| formula | space group | theory | calculated E_gap [eV] |
|---|---|---|---|
| Hg6SSe4Te | P3m1 | r2SCAN meta-GGA | 0.0 |